First-principles data

Formula & Case & Method & Remark & Result \\
\hline
S in place of Ge or Si at the interface of Ti5Si3(0001) on Si0.5Ge0.5(111) & 1.88×10¹⁴ per cm² & HSE06 hybrid DFT & another sort of site lies lower; the contact is strongly strained; a lone dopant may differ; an idealized interface; the same calculation in r2SCAN failed its lab check & segregation energy (from the interior of Si0.5Ge0.5) -3.45 eV; segregation energy (from the interior of Ti5Si3) -1.58 eV; partition energy (inside Ti5Si3 less inside Si0.5Ge0.5) -1.87 eV \\
N in place of Ge or Si at the interface of Si0.5Ge0.5 on Si(001) & 1.69×10¹⁴ per cm² & r2SCAN meta-GGA & another sort of site lies lower; the alloy is an ordered stand-in & segregation energy (from the interior of Si) -0.14 eV; segregation energy (from the interior of Si0.5Ge0.5) -0.27 eV; partition energy (inside Si0.5Ge0.5 less inside Si) 0.13 eV; shift of the band offsets (Si0.5Ge0.5 less Si) 0.02 eV \\
Pt_Ni substitutional defect at the interface between NiSi(100) and Si(111) & 1.3×10¹⁴ per cm² & HSE06 hybrid DFT & the contact is strongly strained; an idealized interface; the same calculation in r2SCAN failed its lab check & segregation energy (from the interior of NiSi) -0.62 eV \\
substitutional Si on the Ge site at the Y3Ge5(0001)/Ge(111) interface & 1.2×10¹⁴ per cm² & r2SCAN meta-GGA & an idealized interface; this method failed its lab check & segregation energy (from the interior of Ge) -0.01 eV; segregation energy (from the interior of Y3Ge5) -0.02 eV; partition energy (inside Y3Ge5 less inside Ge) 0.00 eV \\
Mg substituting for Al or In at the In0.5Al0.5As/InP(001) interface & 0.72×10¹⁴ per cm² & r2SCAN meta-GGA & - & segregation energy (from the interior of InP) -0.05 eV; segregation energy (from the interior of In0.5Al0.5As) 0.00 eV \\
Te replacing As at the interface between Al0.5Ga0.5As and the GaAs(001) substrate & 1.56×10¹⁴ per cm² & r2SCAN meta-GGA & - & segregation energy (from the interior of GaAs) 0.01 eV; segregation energy (from the interior of Al0.5Ga0.5As) 0.00 eV; partition energy (inside Al0.5Ga0.5As less inside GaAs) 0.01 eV \\
Ge in place of Si at the interface of ZrSi2(010) on Si(001) & 0.42×10¹⁴ per cm² & r2SCAN meta-GGA & the contact is strongly strained; an idealized interface; this method failed its lab check & segregation energy (from the interior of Si) -0.05 eV; segregation energy (from the interior of ZrSi2) 0.05 eV \\
substitutional In on the Si site at the Er3Si5(0001)/Si(111) interface & 0.65×10¹⁴ per cm² & r2SCAN meta-GGA & the reference site may not be converged; an idealized interface; this method failed its lab check & segregation energy (from the interior of Si) -0.95 eV; segregation energy (from the interior of Er3Si5) 0.06 eV \\
NiSi2(001)/Si(001) interface with P substituted for Si & 1.69×10¹⁴ per cm² & HSE06 hybrid DFT & an idealized interface; the same calculation in r2SCAN failed its lab check & segregation energy (from the interior of Si) -0.37 eV; segregation energy (from the interior of NiSi2) -0.62 eV; partition energy (inside NiSi2 less inside Si) 0.25 eV \\
Pt in place of Co at the interface of CoSi2(001) on Si(001), with half a plane of Co & 0.84×10¹⁴ per cm² & r2SCAN meta-GGA & the contact is strongly strained; an idealized interface; this method failed its lab check & segregation energy (from the interior of CoSi2) -0.18 eV \\
interstitial copper impurity at the film-substrate interface of GaAs on Ge(001) & 1.55×10¹⁴ per cm² & r2SCAN meta-GGA & another sort of site lies lower & segregation energy (from the interior of Ge) -0.09 eV; segregation energy (from the interior of GaAs) -0.32 eV; partition energy (inside GaAs less inside Ge) 0.23 eV \\
B in place of Si at the interface of SiO2 on Si(001), rough model & 1.69×10¹⁴ per cm² & r2SCAN meta-GGA & a nearly equal site gives another shift; an idealized interface; this method failed its lab check & segregation energy (from the interior of Si) -0.02 eV \\
Sb segregated on the Si site at the C49-TiSi2(131)/Si(111) contact interface & 1.3×10¹⁴ per cm² & r2SCAN meta-GGA & the reference site may not be converged; an idealized interface; this method failed its lab check & segregation energy (from the interior of Si) -1.19 eV; segregation energy (from the interior of C49-TiSi2) -1.75 eV; partition energy (inside C49-TiSi2 less inside Si) 0.55 eV \\
S replacing Ge or Si at the interface between Ge and the Si(001) substrate & 0.84×10¹⁴ per cm² & r2SCAN meta-GGA & - & segregation energy (from the interior of Si) 0.01 eV; segregation energy (from the interior of Ge) -0.12 eV \\
N replacing As at the interface between Al0.25Ga0.75As and the GaAs(001) substrate & 0.78×10¹⁴ per cm² & r2SCAN meta-GGA & - & segregation energy (from the interior of GaAs) -0.35 eV; segregation energy (from the interior of Al0.25Ga0.75As) 0.00 eV; shift of the band offsets (Al0.25Ga0.75As less GaAs) 0.02 eV \\
substitutional C on the Ge site at the NiGe(101)/Ge(111) interface & 0.9×10¹⁴ per cm² & r2SCAN meta-GGA & another sort of site lies lower; an idealized interface; this method failed its lab check & segregation energy (from the interior of Ge) -0.42 eV; segregation energy (from the interior of NiGe) -0.56 eV \\
substitutional Sb on the Si site at the Sc3Si5(11-20)/Si(001) interface & 0.56×10¹⁴ per cm² & r2SCAN meta-GGA & an idealized interface; this method failed its lab check & segregation energy (from the interior of Si) -1.26 eV; segregation energy (from the interior of Sc3Si5) -0.48 eV \\
interstitial Na at the interface between SiO2 and Si(001), modelled as abrupt & 1.69×10¹⁴ per cm² & r2SCAN meta-GGA & a lone dopant may differ; an idealized interface; this method failed its lab check & segregation energy (from the interior of Si) -2.17 eV \\
Sb substituting for Ge or Si at the NiSi0.5Ge0.5(010)/Si0.5Ge0.5(001) interface & 0.81×10¹⁴ per cm² & r2SCAN meta-GGA & the reference site may not be converged; an idealized interface; this method failed its lab check & segregation energy (from the interior of Si0.5Ge0.5) -0.75 eV; segregation energy (from the interior of NiSi0.5Ge0.5) -0.61 eV \\
Te in place of Ge or Si at the interface of Si0.5Ge0.5 on Si(111) & 1.95×10¹⁴ per cm² & HSE06 hybrid DFT & the alloy is an ordered stand-in & segregation energy (from the interior of Si) -0.05 eV; segregation energy (from the interior of Si0.5Ge0.5) -0.12 eV; partition energy (inside Si0.5Ge0.5 less inside Si) 0.07 eV \\
Zn in place of Ge or Si at the interface of Si on Si0.75Ge0.25(001) & 1.66×10¹⁴ per cm² & r2SCAN meta-GGA & the alloy is an ordered stand-in & segregation energy (from the interior of Si0.75Ge0.25) -0.03 eV; segregation energy (from the interior of Si) -0.24 eV; partition energy (inside Si less inside Si0.75Ge0.25) 0.20 eV \\
substitutional Sn on the Si site at the MoSi2(110)/Si(111) interface & 1.95×10¹⁴ per cm² & r2SCAN meta-GGA & a nearly equal site gives another shift; the contact is strongly strained; an idealized interface; this method failed its lab check & segregation energy (from the interior of Si) -0.49 eV; segregation energy (from the interior of MoSi2) -2.28 eV; partition energy (inside MoSi2 less inside Si) 1.79 eV \\
Ti in place of W at the interface of WSi2(110) on Si(001) & 1.12×10¹⁴ per cm² & r2SCAN meta-GGA & another sort of site lies lower; an idealized interface; this method failed its lab check & segregation energy (from the interior of WSi2) -0.12 eV; shift of the electron barrier (doped less clean) -0.01 eV \\
NiSi(010)/Si(001) junction with Er replacing Ni at the interface & 0.84·10¹⁴ at./cm² & r2SCAN meta-GGA & another sort of site lies lower; an idealized interface; this method failed its lab check & segregation energy (from the interior of NiSi) -1.88 eV; shift of the electron barrier (doped less clean) -0.06 eV \\